Calculated properties

compound  case  functional  remark  result
gaseous W(CO)4(py)  name: tetracarbonyl(pyridine)tungsten  binary-encounter-Bethe (BEB) theory on G0W0 levels//ωB97X-D3(BJ)  not checked against measurements  maximum total electron ionization cross section σ$_{max}$ 32.4 Å²; electron kinetic energy at the ionisation cross-section peak (E$_{peak}$) 78 eV
gaseous RhS2  name: rhodium disulfide  binary-encounter-Bethe (BEB) theory on G0W0 levels//ωB97X-D3(BJ)  not checked against measurements; a ground state's spin is unsure; a species has a lower, rearranged form  maximum total electron ionization cross section σ$_{max}$ 14.0 Å²; electron kinetic energy at the ionisation cross-section peak (E$_{peak}$) 66 eV
gaseous InMe3  name: trimethylindium (TMIn)  binary-encounter-Bethe (BEB) theory on Hartree-Fock orbitals with an ωB97M-V threshold  this method missed its lab check  maximum total electron ionization cross section σ$_{max}$ 13.6 Å²
gaseous VOCl  name: chlorooxovanadium  binary-encounter-Bethe (BEB) theory on G0W0 levels//ωB97X-D3(BJ)  not checked against measurements  maximum total electron ionization cross section σ$_{max}$ 8.95 Å²; electron kinetic energy at the ionisation cross-section peak (E$_{peak}$) 80 eV